Calculated properties

- NbSn₂S₄Se₂ (space group C2/m, No. 12): OFR2 mean density of states in a window of roughly ±0.4 eV centred on E_F 0.308 states/eV per atom
- MgZn₃SSe₃ (space group P3m1, No. 156), (112̄0) surface plane, 9.9 Å thick film: HSEsol calculated smallest valence-to-conduction band gap at the same k-point 3.169 eV
- Pd₂Sn (space group P6̄2m, No. 189), Pb substituting for Sn (Pb_{Sn}) (11-fold site), doped with 16.7% lead: hybrid DFT (HSE06) mean density of states in a window of roughly ±0.4 eV centred on E_F 0.230 states/eV per atom
- Ti₂Rh (space group I4/mmm, No. 139), (110) surface plane, 10.7 Å thick film: r2SCAN+D3(BJ)-ATM work function 4.18 eV